RPBE predicts that an isolated Al adatom on strained W(110) (in-plane εxx = εyy = −3%) (remark: not checked against measurements) has a surface migration energy by the hopping mechanism, easiest direction of 0.499 eV. DFT (PBEsol) predicts that a lone Cr adatom on Cl/Si(111) with every first-layer Si atom bearing one Cl (remark: the same calculation in r2SCAN+rVV10 missed its lab check on barriers; the adatom is metastable, as it's lower once it enters or rearranges the surface) has a surface migration energy by the hopping mechanism, easiest direction of 0.165 eV. r2SCAN+rVV10 gives a single Si adatom on bare NiAl(110) (remark: this method missed its lab check on barriers) a surface migration energy by the hopping mechanism, easiest direction of 0.549 eV and a hopping barrier in the direction with the second-lowest diffusion barrier of 0.678 eV. RPBE predicts that a single Os adatom on Al(111) (remark: the same calculation in r2SCAN+rVV10 missed its lab check on barriers; it's partly embedded in the top layer) has a surface migration energy by the hopping mechanism, easiest direction of 0.512 eV and an exchange-mechanism migration barrier of the adatom at the surface of 0.012 eV. RPBE predicts that an isolated Co adatom on Mo(110) under 1.5% biaxial tensile strain (remark: not checked against measurements; functionals disagree on its spin) has a surface migration energy by the hopping mechanism, easiest direction of 0.438 eV. RPBE predicts that a single F adatom on clean RuO2(110) (remark: the same calculation in r2SCAN+rVV10 missed its lab check on barriers; the slab's magnetism may be an artefact) has a surface migration energy by the hopping mechanism, easiest direction of 1.023 eV. RPBE gives a single Ir adatom on Re(0001) (remark: the same calculation in r2SCAN+rVV10 missed its lab check on barriers) a surface migration energy by the hopping mechanism, easiest direction of 0.682 eV. r2SCAN+rVV10 gives a single W adatom on N-covered Ru(0001) (θ_N = 0.25 ML) (remark: not checked against measurements; the slab's magnetism may be an artefact; the added element's arrangement is assumed) a surface migration energy by the hopping mechanism, easiest direction of 0.810 eV.